DFT results

Re3B [Cmcm, No. 63], ε_[100] = -0.5%, uniaxial; DFT (PBEsol); maximum distance from B to its first-shell neighbors 2.234 Å; average strain perpendicular to the loading direction 0.169 %
MoCrB8 [C2/m], +0.8% uniaxial strain along [010]; DFT (PBEsol); maximum distance from B to its first-shell neighbors 2.271 Å; average strain perpendicular to the loading direction -0.119 %
Al3B5N8 [C2], +3% biaxial strain in the (100) plane; rev-vdW-DF2; maximum distance from B to its first-shell neighbors 1.617 Å; relative change in the (100) interplanar spacing -3.231 %
B2NP [Pmm2, No. 25], at 1.5 GPa; rev-vdW-DF2; maximum distance from B to its first-shell neighbors 1.552 Å; relative change in volume ΔV/V_0 -4.616 %